At the r2SCAN level, Rb2Tl2SnCl6 (space group C2/m) shows a r2SCAN band gap without spin-orbit coupling of 3.07 eV.
At the r2SCAN level, V12Ga3Sn (space group Pmmm) shows a N(EF) of 0.96 per eV per atom.
At the r2SCAN level, Ag3 Ba5 (space group P4/ncc) shows a ΔHf of -0.18 eV/atom.
According to r2SCAN, Au2 Ca2 In1 Pd5 (space group P4/mbm) has a 4d-projected electron count per Pd site in the occupied bands of 9.5, a barycentre of the filled part of the Pd 4d band referenced to the Fermi energy of -2.48 eV, a 5d-projected electron count per Au site in the occupied bands of 9.7, a barycentre of the filled part of the Au 5d band referenced to the Fermi energy of -4.79 eV, a 5s-projected electron count per In site in the occupied bands of 1.3 and a barycentre of the filled part of the In 5s band referenced to the Fermi energy of -5.75 eV.
At the r2SCAN level, Mg2 Pt1 Zn1 (space group I-4m2) shows an interband part of Im ε(ω) at a photon energy of 3 eV of 12 and an interband part of Im ε(ω) at a photon energy of 5 eV of 5.8.
According to r2SCAN, Zr2Nb2Au (space group I4/mmm) has a Zr 4d contribution to N(EF) in states per eV per Zr atom of 0.88, a Nb 4d contribution to N(EF) in states per eV per Nb atom of 0.81 and an Au 5d contribution to N(EF) in states per eV per Au atom of 0.12.
According to r2SCAN, F18 K2 Nb6 Sr1 (space group R-3) has a principal EFG component Vzz at the K site of 1.09 ×10²¹ V/m², a quadrupole asymmetry parameter for potassium of 0.00, a magnitude of e²qQ/h at the K site of 1.58 MHz, a highest K NQR frequency of 0.792 MHz, a principal EFG component Vzz at the Sr site of -0.091 ×10²¹ V/m² and a quadrupole asymmetry parameter for strontium of 0.00.
According to r2SCAN, Au2 Sc1 Zr1 (space group P4/mmm) has a reflectance at 450 nm of 30 %, a reflectance at 550 nm of 38 %, a reflectance at 633 nm of 53 % and a reflectance at 650 nm of 55 %.
According to r2SCAN+rVV10 shifted to the HSE06 gap, Ag4 Ba1 Br6 (space group I-42m) has a direct absorption edge (α = 1 μm⁻¹) of 3.16 eV, a calculated energy difference ΔE (absorption onset minus band gap) of 0.10 eV, a direct absorption edge (α = 10 μm⁻¹) of 4.27 eV, an absorption coefficient at 589 nm from direct transitions of 0.00 per μm and an ideal solar conversion efficiency of a 0.5 micron thick PV cell without phonon-assisted absorption of 2.9 %.
According to r2SCAN, PbBiCu4FeS6 (space group Pmc21) has a magnitude of ms(Fe) with SOC of 3.24 μB.
According to r2SCAN, monoclinic Sc2O3 has a density-of-states mass of conduction electrons of 2.7 m_0, an effective density of states in the conduction band at room temperature of 1.1e+20 cm⁻³, an energy difference between the first and second conduction bands of 0.30 eV, a hole eff. mass of 2.0 m_0, a mdh* of 2.0 m_0 and a NV (300 K) of 7.2e+19 cm⁻³.
At the r2SCAN level, Al6 Ni1 Ru5 (space group Immm) shows an ωp of 4.91 eV, a √⟨v_F²⟩ of 4.13 ×10⁵ m/s, a figure of merit ρ0λ of 10.1 ×10⁻¹⁶ Ω m², a smallest principal plasma frequency of 4.32 eV, a highest plasma frequency ωp in any direction of 5.31 eV and a ρλ along the most favorable axis of 9.32 ×10⁻¹⁶ Ω m².
According to r2SCAN, CaMgSi (space group Pnma) has a hull distance of 0.0 meV/atom, a cohesive energy per atom of 3.32 eV/atom and a density of 2.24 g/cm^3.
At the r2SCAN level, Ga5 Mn2 Ti4 (space group P2/m) shows a calculated VBM–CBM gap of 0.00 eV.
At the HSE06 level, TaNbPt2Ga2 (space group Pm) shows a calculated VBM–CBM gap of 1.26 eV.
At the r2SCAN level, Ni1 Rh2 Ru1 (space group P4/mmm) shows a magnetization M of 0.29 μ_B/atom.
According to r2SCAN+U shifted to the HSE06 gap, Ba1 Ni1 O5 Pr2 (space group Immm) (remark: 4f levels left out) has a direct absorption edge (α = 1 μm⁻¹) of 4.31 eV, a calculated energy difference ΔE (absorption onset minus band gap) of 0.82 eV, a direct absorption edge (α = 10 μm⁻¹) of 4.97 eV, an absorption coefficient at 589 nm from direct transitions of 0.00 per μm and an ideal solar conversion efficiency of a 0.5 micron thick PV cell without phonon-assisted absorption of 0.1 %.
According to r2SCAN, Mg2PtSi2 (space group C2/m) has a ΔHf of -0.53 eV/atom.
At the r2SCAN level, Ag1 Au5 Mg3 (space group P63/mcm) shows an unscreened intraband plasma energy of 6.88 eV, a lowest principal unscreened plasma frequency of 6.83 eV, a plasmonic figure of merit −ε′/ε″ at 633 nm of 2.1, a total solar absorptance of an opaque surface of 18 %, a daylight transmission at 10 nm thickness of 35 % and a spectral width of the indefinite-permittivity range of 0.00 eV.
According to r2SCAN, Ru9Al3B8 (space group P-62m) has a CIELAB lightness L* of 74, a CIELAB a* (+ red, − green) of 0.00, a b* (CIELAB color) of -1 and a colour coordinate C* (CIELAB) of 1.
According to r2SCAN, CsCl-type AuZn has a calculated VBM–CBM gap of 0.00 eV. Experiment gives it a band gap of 0 eV (CsCl type, a metal, no gap).
According to r2SCAN+rVV10, C14H15NO2 (space group P-1) has a shortest C–H distance of 1.08 Å, a shortest C–O distance of 1.36 Å, a shortest C–N distance of 1.37 Å and a shortest C–C bond length of 1.38 Å.
At the r2SCAN level, O6 Pb1 Pt1 Pu1 (space group P-31c) shows a magnitude of e²qQ/h at the O site of 6.32 MHz and a highest O NQR frequency of 1.74 MHz.
According to r2SCAN, MgCu4Sn-type GdMgNi4 has an average net Bader charge per Gd atom of 1.30 e, an average net Bader charge per Mg atom of 1.53 e and an average net Bader charge per Ni atom of -0.71 e.